DFT results

At the PBEsol+DMFT level, a Na atom occupying a Li lattice site (Na_Li) in Li₂Cu₂TeO₆ in No. 12 (1 in 8) shows a largest lasting magnetic moment of any d shell in the paramagnetic regime of 0.928 μB and a max. d-shell μ_inst of 0.971 μB.

According to r²SCAN, SnGe₁₁ in No. 6 has an electronic DOS in a window of about ±0.4 eV centered on the Fermi energy of 0.038 states/eV per atom.